* aqueous cleavage of the Si-N bond of Si(OH)3-NHSiH3 (a cluster model of silicon nitride) by H2O2 (keeping its O-O bond), 3 additional explicit water molecules, 1 M etchant, associative mechanism: r2SCAN-D4/SMD//B3LYP-D4 (remark: this method missed its lab check; ωB97M-V's Si-N barriers are far below those from measured etch rates) activation free energy at 25 °C (largest rise from the reactants or any earlier minimum) 73.3 kJ/mol, log10 of the Eyring rate constant per bond (s⁻¹) at 25 °C and 1 M etchant -0.1